{"formula": "Bi2OS2", "sg": "P4/nmm, tetragonal", "case": "atomically thin sheet, layer count 1", "xc": "r2SCAN+D3(BJ)", "mean distance to the nearest neighbour [Å]": 2.491, "height between the outermost atoms [Å]": 10.93, "lattice constant a [Å]": 3.938}
{"formula": "Ag2MgGeTeS3", "sg": "Cc, monoclinic", "xc": "PBEsol", "hole mass (harmonic mean over directions) [m_e]": 0.523, "energy of mixing from Ag2MgGeS4 and Ag2MgGeTe4 in the Ama2 structure [meV/atom]": 14.21}
{"formula": "ThCr2Si2-type BaNi2As2", "xc": "PBEsol", "formation energy [eV per atom]": -0.70}
{"formula": "TiO2(B)", "sg": "C2/m", "case": "(100) surface, 17.6 Å film", "observed": "TiO2 (rutile, P42/mnm): mean surface energy 2.2 J/m² (calorimetry)", "xc": "PET-OMat-S (machine-learned potential)", "surface energy [J/m²]": 0.74}
{"formula": "CsCl-type SiRu", "sg": "Pm-3m", "case": "(110) surface, 6.2 Å film", "xc": "RPBE", "work function [eV]": 4.73}
{"formula": "Mg2Sn2As3", "sg": "R3m", "case": "(11-20) surface, 4.1 Å film", "xc": "PBE", "mean distance to the nearest neighbour [Å]": 2.724, "distance between the film's outermost nuclei [Å]": 3.410, "shortest distance between two atoms [Å]": 2.616}
{"formula": "HfVS4", "sg": "P2/m, monoclinic", "xc": "PBE+D3(BJ)", "net magnetic moment [μB per atom]": 0.17}
{"formula": "RuNiAl2", "sg": "P4/mmm", "case": "(110) surface, 10.5 Å film", "xc": "PBEsol", "density of states within about 0.2 eV of the Fermi level [states/eV per atom]": 0.566}
{"formula": "InGa2P2As", "sg": "P3m1, trigonal", "xc": "PET-OMAD-S (machine-learned potential)", "shear modulus (Hill average) [GPa]": 34.75, "Young's modulus (Hill average) [GPa]": 89.10, "elastic constant C11 [GPa]": 121.1, "elastic constant C12 [GPa]": 43.80, "elastic constant C13 [GPa]": 37.53, "elastic constant C33 [GPa]": 133.2}
{"formula": "PtAu", "sg": "P-6m2, hexagonal", "case": "(11-20) surface, d_slab = 12.5 Å", "xc": "r2SCAN", "work function [eV]": 5.17}
{"formula": "LuYO2F2", "sg": "R3m, rhombohedral", "case": "substitutional selenium on the fluorine site (next to 3 F, 1 Lu, 3 O and 3 Y), 1 in every 8 substituted", "xc": "PBE", "net spin moment of the cell [μB]": 1, "largest spin moment on one atom [μB]": 0.694}
{"formula": "Fe8PbSbAs2", "sg": "I4mm", "xc": "rSCAN", "remark": "doubtful: it includes the strain energy of another functional's geometry", "energy of mixing from Fe4SbAs and Fe4PbAs in the P4mm structure [meV/atom]": -21.30}